{"formula": "AlInAs2 on GaInAs2 at +0% strain, cation first", "xc": "HSE06 with PBE spin-orbit shift and PBE potential alignment", "remark": "positive if it keeps its carrier in the second material", "valence band offset [eV]": 0.229, "conduction band offset [eV]": 0.579}
{"formula": "ZnCd3S2Te2/GaSb heterostructure with a cation-first interface and +0% strain in GaSb", "xc": "HSE06 with PBE spin-orbit shift and PBE potential alignment", "remark": "positive if it keeps its carrier in the second material", "valence band offset [eV]": 1.22, "conduction band offset [eV]": -0.581}